Simulation summary

| Formula | Symmetry | Functional | Formation energy [eV/atom] |
|---|---|---|---|
| AgCd2AlO4 | Pmn21, #31 | B3LYP | -1.68 |